Computed values

Calculations on C on O's site in alpha-quartz SiO2 (P3221) (charge -1, spin 1/2, about C1 symmetry, nucleus: O with 2 Si at 1.60 to 1.62 Å, 3.49 Å from the atom with the most spin) with PBEsol on HSE06 geometries yield an isotropic part of the ¹⁷O hyperfine tensor of -3.74 MHz, an axial component of the ¹⁷O hyperfine tensor, (A∥ − A_iso)/2 of -0.73 MHz, a ¹⁷O quadrupolar coupling constant CQ of -5.29 MHz and a ∫(ρ↑ − ρ↓) dV over the atom's Voronoi cell of 0.011 electrons.

With r2SCAN on HSE06 geometries, we obtain for nitrogen at the oxygen position complexed with hydrogen at an interstitial site in α-alumina (charge +1, spin 1/2, about C1 symmetry, nucleus: O with 4 Al at 1.86 to 2.00 Å, 2.68 Å from the atom with the most spin) (remark: in a test radical the isotropic part was over 25% off the all-electron value) an isotropic part of the ¹⁷O hyperfine tensor of -6.97 MHz and an axial component of the ¹⁷O hyperfine tensor, (A∥ − A_iso)/2 of -7.55 MHz.

With HSE06, we obtain for titanium at an interstitial site in monoclinic hafnium oxide (charge +3, spin 1/2, about C1 symmetry, nucleus: O with 1 Ti at 1.95 Å and 3 Hf at 2.13 to 2.23 Å, 1.95 Å from the atom with the most spin) an isotropic part of the ¹⁷O hyperfine tensor of -2.13 MHz, an axial component of the ¹⁷O hyperfine tensor, (A∥ − A_iso)/2 of -6.87 MHz, a ¹⁷O quadrupolar coupling constant CQ of -0.78 MHz, a η of 0.83, a ∫(ρ↑ − ρ↓) dV over the atom's Voronoi cell of 0.044 electrons and a p-orbital spin population in the atom's PAW sphere of 0.021 electrons.